Task: estimate the RPBE//rev-vdW-DF2 result for the reaction CHC(O)O* → CO2* + CH* on Rh(111).
Answer: energy barrier for the surface reaction from the adsorbed initial state 0.46 eV

Task: estimate the optB88-vdW//rev-vdW-DF2 result for cyclo[C(CC)CHCHC(CH2)CHCH]* → cyclo[C(CC)CHCHC(CH)CHCH]* + H* on Ru(0001) (remark: the same calculation in rev-vdW-DF2 missed its lab check).
Answer: energy barrier for the surface reaction from the adsorbed initial state 0.70 eV

Q: What does RPBE//rev-vdW-DF2 give for *CH3CCHC(CH3)O → *CH3CCHC(CH2)O + *H on the Co/Si-terminated CoSi(100) facet?
A: The energy barrier for the surface reaction from the adsorbed initial state is 0.60 eV.

Q: What does rev-vdW-DF2 give for the dissociation step *CCHCH2CCCHCHC → *CHCHCCCH2CHC + *C on the (111) facet of Ir (remark: this method missed its lab check)?
A: The energy barrier for the surface reaction from the adsorbed initial state is 1.76 eV.

Q: What does RPBE//rev-vdW-DF2 give for the reaction Zr(CH3NCH2)(N(CH3)2)3* → Zr(N(CH3)2)3* + CH3NCH2* on Si-terminated ZrSi2(021) (axes c < a < b)?
A: The energy barrier for the surface reaction from the adsorbed initial state is 1.17 eV.

Q: What does r2SCAN+rVV10//rev-vdW-DF2 give for *Al(CH3)3Cl → *Al(CH3)3 + *Cl on the Al/Ni-terminated NiAl(110) facet (remark: the same calculation in rev-vdW-DF2 missed its lab check; only an estimate, as no saddle converged)?
A: The energy barrier for the surface reaction from the adsorbed initial state is 0.27 eV.

Task: estimate the rev-vdW-DF2 result for the reaction of adsorbed Mo(NH)F3 to form adsorbed Mo(HF)NF2 at the molybdenum/nitrogen-terminated (001) face of beta-phase Mo2N (remark: this method missed its lab check).
Answer: energy barrier for the surface reaction from the adsorbed initial state 2.11 eV

Q: What does r2SCAN+rVV10//rev-vdW-DF2 give for the reaction CHOH* → HCO* + H* on Si-terminated TaSi2(10-12) (remark: the same calculation in rev-vdW-DF2 missed its lab check; the surface itself rearranges)?
A: The energy barrier for the surface reaction from the adsorbed initial state is 0.55 eV.

Q: What does optB88-vdW//rev-vdW-DF2 give for the loss of one H atom from adsorbed CH2CH2OH to the Co(0001) surface, leaving CHCH2OH* and H* (remark: the same calculation in rev-vdW-DF2 missed its lab check)?
A: The energy barrier for the surface reaction from the adsorbed initial state is 0.49 eV.

Q: What does optB88-vdW//rev-vdW-DF2 give for CHCCHCHCC* → CHCCH* + CHCC* on Si-terminated IrSi(011) (lattice parameters b < a < c) (remark: the same calculation in rev-vdW-DF2 missed its lab check)?
A: The energy barrier for the surface reaction from the adsorbed initial state is 1.90 eV.

Q: What does r2SCAN+rVV10//rev-vdW-DF2 give for the reaction CCCCC* → CCC* + C2* on Mo(110) (remark: the same calculation in rev-vdW-DF2 missed its lab check)?
A: The energy barrier for the surface reaction from the adsorbed initial state is 0.62 eV.

Q: What does optB88-vdW//rev-vdW-DF2 give for CH3CH* dissociation into CH3C* and H* on the Si-terminated C49-TiSi2(021) surface (a < c < b) (remark: the same calculation in rev-vdW-DF2 missed its lab check)?
A: The energy barrier for the surface reaction from the adsorbed initial state is 0.73 eV.

Task: estimate the rev-vdW-DF2 result for H loss from cyclic C(CH2CH3)CH2CH2CH2CH2* to cyclic C(CH2CH3)CH2CH2CH2CH* and adsorbed H on Si-terminated CoSi2(111) (remark: this method missed its lab check).
Answer: energy barrier for the surface reaction from the adsorbed initial state 1.05 eV

Task: estimate the r2SCAN+rVV10//rev-vdW-DF2 result for CH2CHCHCCH2* → CH2CCHCCH2* + H* on the Ni/Si-terminated NiSi(010) surface (lattice parameters b < a < c) (remark: the same calculation in rev-vdW-DF2 missed its lab check; only an estimate, as no saddle converged).
Answer: energy barrier for the surface reaction from the adsorbed initial state 1.01 eV and saddle-point energy with respect to the gaseous reactant -2.93 eV

Task: estimate the optB88-vdW//rev-vdW-DF2 result for the reaction SiClCH2CHCH2(a) → SiCH2CHCH2(a) + Cl(a) on PtSi(011), Si termination, b < a < c axis convention (remark: the same calculation in rev-vdW-DF2 missed its lab check; the barrier may be far too high, as the path may not begin at the reactant's lowest pose).
Answer: energy barrier for the surface reaction from the adsorbed initial state 0.66 eV

Task: estimate the RPBE//rev-vdW-DF2 result for the reaction MoH2(Cp)* → MoH(Cp)* + H* on Si-terminated Mo3Si(110).
Answer: energy barrier for the surface reaction from the adsorbed initial state 0.14 eV